r²SCAN predicts that Ca2Mg12Al7 (P-3) has an absorption cross section per unit volume of a small sphere in water from 400 to 700 nm of 8.0 μm²/μm³ and an absorption cross section per unit volume of a small sphere in water from 700 to 1350 nm of 2.7 μm²/μm³.
r²SCAN+U gives AmCrSrO4 (I4mm, #107) a magnitude of e²qQ/h at the Cr site of 13.2 MHz and a highest zero-field quadrupole resonance frequency of the Cr nuclei of 6.65 MHz.
r²SCAN gives Ga4NiSc5 (P4/mmm, #123) a lightness (L*) of 78, a CIELAB a* (+ red, − green) of 0.00, a b* of 2 and a C* (CIELAB color) of 2.
r²SCAN shifted to the HSE06 gap gives K3Ac2BiO6 (C2/m) a refractive index n for 589 nm light polarised normal to (001) of 1.95, a n_a(589 nm) of 2.08 and a RI at 589 nm (along b) of 2.08.
r²SCAN gives CaScS2 (R-3m) a theoretical bandgap of 0.00 eV.
r²SCAN gives GaIn9Ca2 (P4/mmm, #123) an ε″ (interband, 3 eV) of 6.2 and an ε″ (interband, 5 eV) of 2.8.
r²SCAN predicts that Hg4Mg2PuCe (R-3m, #166) has a ρλ along the worst axis of 25.7 ×10⁻¹⁶ Ω m².
r²SCAN+U predicts that MoSn2CsF8 (P-1, #2) has a volume magnetization μ_0M of 0.15 T.
r²SCAN gives Zn3Cu2Zr (P6_3/mmc, #194) a V/N of 14.6 Å^3/atom.
r²SCAN predicts that 189Os Mössbauer spectroscopy of OsCrRbO6 (P312, #149) has an isomer shift δ at the Os site referred to the iridium-189 source of -2.11 mm/s.
HSE06 gives Cu2AgFrSe2 (C2/m, #12) a theoretical direct band gap of 2.65 eV, a theoretical E_g^SOC of 2.57 eV and a theoretical direct gap E_g,dir with spin-orbit coupling included of 2.59 eV.
r²SCAN+U gives TaNpRbO6 (Imma, #74) a V/N of 17.1 Å^3/atom.
r²SCAN+rVV10 gives PdSnS4 (P2/m) a V/N of 21.4 Å^3/atom.
r²SCAN+U predicts that Ba2FeInO5 (Cmc21) has an In 5p orbital occupancy per atom of 0.8, a VBM-referenced center of mass of the occupied In 5p partial DOS of -2.51 eV, an O 2p orbital occupancy per atom of 5.2 and a VBM-referenced center of mass of the occupied O 2p partial DOS of -1.56 eV.
r²SCAN gives CoNb4Ge (P4/mcc, #124) a niobium 4d density of states at the Fermi energy per eV per niobium atom of 0.90, a cobalt 3d density of states at the Fermi energy per eV per cobalt atom of 0.64, a germanium 4s density of states at the Fermi energy per eV per germanium atom of 0.019 and a germanium 4p density of states at the Fermi energy per eV per germanium atom of 0.12.
r²SCAN predicts that ReTbB4 (Pbam, #55) has an absorption cross section per unit volume of a small sphere in water from 400 to 700 nm of 12 μm²/μm³ and an absorption cross section per unit volume of a small sphere in water from 700 to 1350 nm of 5.0 μm²/μm³.